Computed values

crystal  system  method  remark  result
α-cristobalite SiO2(101) surface with 4.9 single silanol groups per nm²  Si atom (in C4H11O3Si; bonded to 3 O, and to O of the surface) of the adsorbed product of the step O-Si(OEt)3* + H2O → O-Si(OH)(OEt)2* + EtOH (earlier: Si(OEt)4 binds at O-H and loses OEt as EtOH), adsorbate coverage of 0.61 per nm²  HSE06 ΔSCF on r²SCAN+rVV10 geometries  not checked against measurements; the product may have lower forms  core-level Si 2p3/2 binding-energy shift (relative to Si bonded to 4 O in gaseous Si(OEt)4) 0.94 eV
pristine RuAl(110)  Si atom (in H4NSi3; bonded to 2 H and N, and to Ru of the surface) of reacted trisilylamine (split into H4NSi3 (on Al and Ru) and 5 × H (on Ru)), adsorbate coverage of 1.00 per nm²  RPBE ΔSCF on r²SCAN+rVV10 geometries  not checked against measurements; other products may be lower  core-level Si 2p3/2 binding-energy shift (relative to Si bonded to 3 H and N in gaseous SiH3(NSi2H6), after adding the adsorbate-free surface's work function) -3.11 eV
O-precovered Ru(0001) (0.25 ML, hcp sites, 2×2)  Si atom (in Br2Si; bonded to 2 Br, and to O and Ru of the surface) of reacted SiBr4 (split into Br2Si (on O and Ru) and 2 × Br (on Ru)), adsorbate coverage of 0.99 per nm²  RPBE ΔSCF on r²SCAN+rVV10 geometries  not checked against measurements; other products may be lower  core-level Si 2p3/2 binding-energy shift (relative to Si bonded to 4 Br in gaseous SiBr4, after adding the adsorbate-free surface's work function) -3.89 eV
pristine TiN(100)  Si atom (bonded to 3 H and Si) of intact adsorbed Si2H6, adsorbate coverage of 0.86 per nm²  r²SCAN ΔSCF on r²SCAN+rVV10 geometries  not checked against measurements  core-level Si 2p3/2 binding-energy shift (relative to Si bonded to 3 H and Si in gaseous Si2H6, after adding the adsorbate-free surface's work function) -2.71 eV; initial-state part of the Si 2p3/2 shift (relative to Si bonded to 3 H and Si in gaseous Si2H6, after adding the adsorbate-free surface's work function) -0.30 eV; final-state (screening) part of the Si 2p3/2 shift (relative to Si bonded to 3 H and Si in gaseous Si2H6, after adding the adsorbate-free surface's work function) -2.41 eV
bare CoSi2(111), ending in a Si-Co-Si trilayer  Si atom (in Cl2Si; bonded to 2 Cl, and to Co of the surface) of reacted SiCl4 (split into Cl2Si (on Co) and 2 × Cl (on Co and Si)), coverage 0.91 per nm²  r²SCAN ΔSCF on r²SCAN+rVV10 geometries  not checked against measurements; other products may be lower  core-level Si 2p3/2 binding-energy shift (relative to Si bonded to 4 Cl in gaseous SiCl4, after adding the adsorbate-free surface's work function) -3.76 eV; initial-state part of the Si 2p3/2 shift (relative to Si bonded to 4 Cl in gaseous SiCl4, after adding the adsorbate-free surface's work function) -0.54 eV; final-state (screening) part of the Si 2p3/2 shift (relative to Si bonded to 4 Cl in gaseous SiCl4, after adding the adsorbate-free surface's work function) -3.22 eV
NH2- and NH-covered beta-phase Si3N4(0001) (6.0 and 6.0 per nm², respectively)  Si atom (in ClH2Si; bonded to 2 H and Cl, and to N of the surface) of the adsorbed product of the step N-H* + SiH2Cl2 → N-SiH2Cl* + HCl, adsorbate coverage of 0.67 per nm²  r²SCAN ΔSCF on r²SCAN+rVV10 geometries  not checked against measurements; the product may have lower forms  core-level Si 2p3/2 binding-energy shift (relative to Si bonded to 2 H and 2 Cl in gaseous SiH2Cl2) -2.93 eV; initial-state part of the Si 2p3/2 shift (relative to Si bonded to 2 H and 2 Cl in gaseous SiH2Cl2) -1.76 eV; final-state (screening) part of the Si 2p3/2 shift (relative to Si bonded to 2 H and 2 Cl in gaseous SiH2Cl2) -1.17 eV
non-crystalline InGaZnO4 carrying 6.9 OH per nm² of surface  Si atom (in Cl5Si2; bonded to 2 Cl and Si, and to O of the surface) of reacted Si2Cl6 (split into Cl5Si2 (on O) and Cl (on Ga)), adsorbate coverage of 0.86 per nm²  PBEsol ΔSCF on r²SCAN+rVV10 geometries  not checked against measurements; one small patch, and a learned potential made the glass; the surface is metastable, as it has a lower form; other products may be lower  core-level Si 2p3/2 binding-energy shift (relative to Si bonded to 3 Cl and Si in gaseous Si2Cl6) -1.80 eV
Si0.5Ge0.5(100)-(2×1), with one H on each dimer atom  Si atom (in F2Si; bonded to 2 F, and to Si and Ge of the surface) of reacted SiF2 (inserted into a surface Ge-Si bond), coverage 0.82 per nm²  HSE06 ΔSCF on r²SCAN+rVV10 geometries  not checked against measurements; one random arrangement of the alloy; other products may be lower  core-level Si 2p3/2 binding-energy shift (relative to Si bonded to 2 F in gaseous SiF2) -4.01 eV